Computed values

According to r2SCAN+rVV10, LaSn2Se4 (space group Cmcm) has a Fermi-level density of states g(E$_F$) in the presence of SOC of 0.46 per eV per atom.

According to r²SCAN, LaPdPt2 (space group R-3m) has a Fermi-level density of states g(E$_F$) in the presence of SOC of 0.66 per eV per atom.

According to r2SCAN+rVV10, AuLa$_3$Te$_2$ (space group C2/m) has a Fermi-level density of states g(E$_F$) in the presence of SOC of 0.88 per eV per atom.

At the r²SCAN level, SnPd$_7$As$_2$ (space group I4/mmm) shows a Fermi-level density of states g(E$_F$) in the presence of SOC of 0.53 per eV per atom.

At the r²SCAN level, Pt$_9$ScY$_2$ (space group P4/mmm) shows a Fermi-level density of states g(E$_F$) in the presence of SOC of 0.76 per eV per atom and a spin-orbit-corrected cohesive energy E$_{coh}$ of 5.91 eV atom⁻¹.

According to r²SCAN, Li2La2Sb2O (space group I4/mmm) has a Fermi-level density of states g(E$_F$) in the presence of SOC of 0.009 per eV per atom.

At the r2SCAN+rVV10 level, AgSnGe2Te4 (space group P2/m) shows a Fermi-level density of states g(E$_F$) in the presence of SOC of 0.43 per eV per atom.

According to r²SCAN, Zn$_2$AuNi$_6$ (space group C2/m) has a Fermi-level density of states g(E$_F$) in the presence of SOC of 0.92 per eV per atom.

According to r²SCAN, Ga$_4$Ta$_3$Hf$_2$ (space group P2$_1$/c) has a Fermi-level density of states g(E$_F$) in the presence of SOC of 0.49 per eV per atom.

According to r²SCAN, Sn$_2$Mg$_4$Sr (space group P4$_2$/mnm) has a Fermi-level density of states g(E$_F$) in the presence of SOC of 0.38 per eV per atom.

At the r²SCAN level, BiSr$_6$O$_8$ (space group Fm-3m) shows a Fermi-level density of states g(E$_F$) in the presence of SOC of 0.19 per eV per atom.

At the r²SCAN level, ordered SrSn$_{0.5}$Ge$_{1.5}$ (space group Pnma) shows a Fermi-level density of states g(E$_F$) in the presence of SOC of 0.26 per eV per atom.